Calculated properties

crystal & symmetry & theory & result \\
\hline
Ru5Zn2B4 & Pbam, #55 & r2SCAN & permittivity at 633 nm (ε1) 9.6; permittivity at 633 nm (ε2) 23 \\
Sc4Al3Ge & Pmm2, #25 & r2SCAN & interband ε2 (3 eV) 9.2; interband ε2 (5 eV) 11 \\